DFT results

When karrooite (MgTi<sub>2</sub>O<sub>5</sub>) is calculated with r2SCAN meta-GGA, the energy separation between the two highest valence bands is 0.00 eV.

We ran r2SCAN meta-GGA on orthorhombic Cr<sub>2</sub>Ni<sub>5</sub>Rh (Immm) and found that its average interband dielectric loss factor ε″ over the 800–2500 nm band is 51.

When double perovskite Sr<sub>2</sub>InReO<sub>6</sub> is calculated with r2SCAN meta-GGA, the net magnetization is 0.2 μB/atom.

We ran r2SCAN+U on CaCuO2 (Pnma) and found that its number of electrons in occupied 3d states per Cu atom is 9.3, its band center ε_3d − E<sub>VBM</sub> of occupied Cu states is -3.50 eV, its number of electrons in occupied 2p states per O atom is 5.3 and its band center ε_2p − E<sub>VBM</sub> of occupied O states is -2.37 eV.